First-principles data

r2SCAN+rVV10 run on ordered Ga0.5Al0.5Sb (space group P-4m2), substitutional Nb on the Al site (Nb_Al), atomically ordered alloy (remark: the spin is unsure) finished: unpaired electrons (charge +1) = 1, unpaired electrons (charge 0) = 2, local moment on the Nb atom (charge +1, in its PAW sphere) = 0.78 μB, local moment on the Nb atom (charge 0, in its PAW sphere) = 1.37 μB